First-principles data

We ran transition-state theory on ωB97M(2)//PBE0-D3(BJ) on the gas-phase reaction SiHMe3 → SiMe2 + CH4 (remark: not checked against measurements) and found that its log10(k∞/s⁻¹) at 200 °C is -22.0, its log10(k∞/s⁻¹) at 300 °C is -15.8 and its log10(k∞/s⁻¹) at 400 °C is -11.4. We ran ωB97M-V//ωB97X-D3(BJ) on the gas-phase dissociation AsCl2(OEt)⁻ → AsCl2 + OEt⁻ (remark: not checked against measurements) and found that its energy change on dissociation at 0 K is 2.92 eV.